Computed values

monoclinic (P21/c) ZrO₂ with Y on 6.25% and Ce on 3.12% of cation sites and compensating vacancies on 1.56% of O sites, cell and ions relaxed to zero stress, single Zr₂₉Y₂CeO₆₃ SQS cell by HSE06 on r2SCAN+rVV10 geometries (remark: not checked against measurements) → calculated Eg (counting any defect levels) 3.62 eV
amorphous InGaZnO₄, O vacancy (charge +1; the missing O was bonded to 2 Ga and 1 Zn; nearest metals Ga at 1.7 Å, Ga at 1.8 Å, Zn at 2.0 Å, In at 3.7 Å and Zn at 3.8 Å) by LAK on r2SCAN geometries (remark: not checked against measurements; a learned potential made the glass; this form is never the stable one in HSE06) → standard deviation of the full EPR spectrum due to In, Ga and H hyperfine splittings 58.7 mT, standard deviation of the full EPR spectrum due to In, Ga and H hyperfine splittings excluding the largest-contributing nucleus 38.9 mT, spin participation ratio (as a fraction of a cell of about 170 atoms) 0.053
Cl on O's site in amorphous In-Zn oxide (In:Zn = 1:1), at an O site originally bonded to In at 2.10 Å, In at 2.14 Å, In at 2.17 Å, In at 2.18 Å, Fermi level at the conduction band minimum, against ½Cl2 and ½O2 by DD-PBE0 (remark: a learned potential made the glass; not checked against measurements; one site in one model) → defect formation energy, q = +1 2.01 eV
gaseous 1,3-cyclohexadiene (chd), C atom (bonded to H and 2 C; C-C 1.34 to 1.46 Å; one of 2 alike), gas phase, single molecule by HSE06 ΔSCF on r2SCAN+rVV10 geometries → C 1s core ionization energy (vacuum-level reference, calibrated using one measured peak) 290.25 eV, C 1s CLS relative to C coordinated to 4 H in an isolated CH₄ molecule -0.59 eV
Al-doped wurtzite ZnO with Al on 12.5% of cation sites and charge-compensating vacancies on 6.25% of cation sites, cell and ions relaxed to zero stress, single Zn₃₉Al₆O₄₈ SQS cell by DFT-PBEsol (remark: not checked against measurements) → static dielectric constant in the c-plane, strain-clamped 9.16, c-axis static dielectric constant, strain-clamped 10.76
bare Si(100) slab with buckled Si–Si dimers in p(2×2) periodicity, reaction Si2H6 → SiH2(SiH3)* + H*, in-plane cell area 1.18 nm², pressure of the gas 10 Pa by transition-state theory on HSE06-D3(BJ)//r2SCAN+rVV10 (remark: r2SCAN+rVV10 missed its lab check on sticking probabilities; a lower path may exist; the product can fall back, so it assumes a further step that takes 1 s) → log10 of the site-normalised net rate (s⁻¹) at 150 °C, parallel reactions not considered 4.5, log10 of the site-normalised net rate (s⁻¹) at 250 °C, parallel reactions not considered 4.4, log10 of the site-normalised net rate (s⁻¹) at 350 °C, parallel reactions not considered 4.2, log10 of the site-normalised net rate (s⁻¹) at 450 °C, parallel reactions not considered 3.2
a-InGaZnO (In:Ga:Zn = 5:1:6), O atom (neighbours In at 2.14 Å (which has 5 O), In at 2.14 Å (5 O), In at 2.20 Å (5 O), Zn at 2.33 Å (4 O); 2.58 Å from the defect) at an O vacancy holding two H (charge 0; as two H on metals; the missing O was bonded to 3 In; nearest metals In at 2.0 Å, In at 2.4 Å, In at 2.5 Å, In at 2.6 Å and In at 3.1 Å) by HSE06 ΔSCF on r2SCAN geometries (remark: not checked against measurements; a learned potential made the glass; includes a lasting rearrangement of the glass) → ΔBE(O 1s) relative to the O mean in the defect-free film 0.07 eV
polar Pca2₁ phase of HfO₂ with 6.25 cat.% Lu and 6.25 cat.% Nb, zero external stress, single Hf₂₈Lu₂Nb₂O₆₄ SQS cell, concerted ferroelectric switching by O migration across the cation layers via Pbcm by DFT-r2SCAN (remark: the same calculation in r2SCAN+rVV10 missed its lab check; real films switch at far lower fields) → intrinsic coercive field from max. dE/dP along the path, forward switching 18.2 MV/cm, intrinsic Ec from the steepest slope of the path (backward) 18.1 MV/cm